Simulation summary

PBEsol gives K₂LiP [Cmcm] (remark: without LO-TO splitting) a highest-frequency Γ mode without LO–TO splitting of 523 cm^-1.
PET-OMAD-S (machine-learned potential) predicts that Hf₂TiPd₄P₄ [Pm] (remark: without LO-TO splitting) has a highest-frequency Γ mode without LO–TO splitting of 385 cm^-1.
PBEsol predicts that Sr₂HFBr₂ [P-4m2] (remark: without LO-TO splitting) has a highest-frequency Γ mode without LO–TO splitting of 862 cm^-1.
PET-OMat-S (machine-learned potential) predicts that IrMoO₅ [Amm2] (remark: without LO-TO splitting) has a highest-frequency Γ mode without LO–TO splitting of 824 cm^-1.
r2SCAN predicts that Ca2PbO3 [P-3m1] (remark: without LO-TO splitting) has a highest-frequency Γ mode without LO–TO splitting of 483 cm^-1.
MACE-MPA-0 (machine-learned potential) gives In₃P₂As [I-4m2] (remark: without LO-TO splitting) a highest-frequency Γ mode without LO–TO splitting of 313 cm^-1.
MACE-MPA-0 (machine-learned potential) predicts that In2Al5As6Bi [R3m] (remark: without LO-TO splitting) has a highest-frequency Γ mode without LO–TO splitting of 351 cm^-1.
r2SCAN predicts that CdSn₄Se₅ [I4/m] (remark: without LO-TO splitting) has a highest-frequency Γ mode without LO–TO splitting of 139 cm^-1.
SevenNet-0+D3(BJ) (machine-learned potential) predicts that HfTi₂SiO₈ [Immm] (remark: without LO-TO splitting) has a highest-frequency Γ mode without LO–TO splitting of 838 cm^-1.
PET-OMat-S (machine-learned potential) predicts that Fe₃Pt [Immm] (remark: without LO-TO splitting) has a highest-frequency Γ mode without LO–TO splitting of 266 cm^-1.
rev-vdW-DF2 gives rock-salt lutetium bismuthide [Fm-3m] (-1% uniaxial strain along [001]) (remark: doubtful: the pseudopotential, basis or grid may have caused an error; without LO-TO splitting) a highest-frequency Γ mode without LO–TO splitting of 129 cm^-1.
PBEsol predicts that triiron boride (Fe₃B) [I-42m] (remark: without LO-TO splitting) has a highest-frequency Γ mode without LO–TO splitting of 588 cm^-1.
PET-MAD-S 1.6 (machine-learned potential) predicts that NaAgZn₂F₆ [P4/mmm] (remark: without LO-TO splitting) has a highest-frequency Γ mode without LO–TO splitting of 493 cm^-1.
HSE06 gives La₆YSe₈ [Fm-3m] (remark: without LO-TO splitting) a highest-frequency Γ mode without LO–TO splitting of 186 cm^-1.
rVV10 predicts that C₃H₅NTe₂ [P-1] (remark: without LO-TO splitting) has a highest-frequency Γ mode without LO–TO splitting of 3089 cm^-1.
MACE-MPA-0 (machine-learned potential) gives TiNb₆Ge [Amm2] (remark: without LO-TO splitting) a highest-frequency Γ mode without LO–TO splitting of 236 cm^-1.
MACE-MPA-0 (machine-learned potential) predicts that Cd₂Al₂O₅ [R3m] (remark: without LO-TO splitting) has a highest-frequency Γ mode without LO–TO splitting of 607 cm^-1.
HSE06 predicts that Ni9GeSb2 [P4/mmm] (remark: without LO-TO splitting) has a highest-frequency Γ mode without LO–TO splitting of 277 cm^-1.
PET-MAD-S 1.6 (machine-learned potential) gives Sc₂AuTl [P4/mmm] (remark: without LO-TO splitting) a highest-frequency Γ mode without LO–TO splitting of 212 cm^-1.
PET-OMat-S+D3(BJ) (machine-learned potential) gives CS14 [R-3m] (at 3 GPa) (remark: without LO-TO splitting) a highest-frequency Γ mode without LO–TO splitting of 1517 cm^-1.
rVV10 gives C₂₆H₁₀F₄S₄ [P2₁/c] (at 1 GPa) (remark: without LO-TO splitting) a highest-frequency Γ mode without LO–TO splitting of 3162 cm^-1.
rev-vdW-DF2 gives MgCdSn2O4 [Pmm2] (remark: without LO-TO splitting) a highest-frequency Γ mode without LO–TO splitting of 585 cm^-1.
SevenNet-0 (machine-learned potential) gives MnAu₃Al [P2₁/m] (remark: without LO-TO splitting) a highest-frequency Γ mode without LO–TO splitting of 202 cm^-1.
LDA predicts that LiAc₂OsSe₆ [Fm-3m] (remark: without LO-TO splitting) has a highest-frequency Γ mode without LO–TO splitting of 388 cm^-1.
rVV10 gives C₅H₈BrIN₂OSe [P-1] (remark: without LO-TO splitting) a highest-frequency Γ mode without LO–TO splitting of 3281 cm^-1.
SevenNet-0 (machine-learned potential) predicts that Li₃CoC₄ [Immm] (remark: without LO-TO splitting) has a highest-frequency Γ mode without LO–TO splitting of 1620 cm^-1.
GFN1-xTB (tight binding) gives PbGe8Si3 [P3m1] (remark: without LO-TO splitting) a highest-frequency Γ mode without LO–TO splitting of 362 cm^-1.
PBEsol predicts that LaTlSeTe [R3m] (remark: without LO-TO splitting) has a highest-frequency Γ mode without LO–TO splitting of 146 cm^-1.
PBEsol predicts that ordered Sn₀.₅Ge₀.₅Se₀.₅Te₀.₅ [R3m] (remark: without LO-TO splitting) has a highest-frequency Γ mode without LO–TO splitting of 165 cm^-1.
SevenNet-l3i5 (machine-learned potential) gives V₃Cr₃Sb₂ [R32] (remark: without LO-TO splitting) a highest-frequency Γ mode without LO–TO splitting of 302 cm^-1.
rigid-ion Morse (force field) gives ordered Ba₀.₈Ca₀.₂O [I4/m] (remark: without LO-TO splitting) a highest-frequency Γ mode without LO–TO splitting of 413 cm^-1.
PBEsol gives V₃NbMn₂ [P4/mmm] (remark: without LO-TO splitting) a highest-frequency Γ mode without LO–TO splitting of 347 cm^-1.